Calculated properties

KYSn2O6 in Amm2, at 2.5 GPa | DFT-PBEsol | volume per atom 12.9 Å3/atom
monoclinic FeC₂N₂O₂ in C2/m | r2SCAN+rVV10 | magnetization M 0.57 μB per atom
monoclinic Sn₄Se₅S₃ in Cm, +2% equibiaxial strain in (010), other strain components zero | HSE06@PBE | calculated energy gap 1.04 eV
Hg6SeTe5 in P3m1, +3.6% shear strain between [1-100] and [0001] | DFT-PBEsol | mean NN distance 2.779 Å | shortest bond length from Hg to its first coordination sphere 2.667 Å | longest Hg–neighbour distance in the first coordination sphere 2.835 Å
trigonal GaAlN₂ in P3m1, -2.25% axial strain in the [0001] direction | HSE06@PBE | calculated energy gap 4.08 eV
InGa2AlS6 in R3 | DFT-PBE | electron band mass 0.09 m₀
CsCl-type ruthenium monosilicide in Pm3̄m | DFT-r2SCAN | bulk modulus 283 GPa
hexagonal NaTlO in P6₃mc, (0001) biaxial strain, ε = +0.5% | DFT-PBEsol | harmonic average of the effective mass of holes over crystal directions 1.556 m₀ | energy relative to the unstrained structure 0.167 meV per atom | direction-averaged in-plane stress σip (positive for tension) 0.444 GPa
monoclinic Sc₄O₃Te₃ in P2/m | SevenNet-0 (machine-learned potential) (remark: doubtful: it relaxed to a cell whose proportions differ from the given one's by over 8%) | volume per atom 18.9 Å3/atom
CdZnSeTe in P3m1, +1% biaxial strain in the (0001) plane | DFT-HSE06 | calculated minimum direct band gap 0.508 eV
orthorhombic HfSnO₄ in Cmmm, (001) biaxial strain, ε = +2.4% | PBE0@PBE | calculated minimum direct band gap 4.689 eV
CuAu-ordered GaInSb₂ in P4̄m2, P = 1.5 GPa | DFT (LDA) | volume per atom 29.9 Å3/atom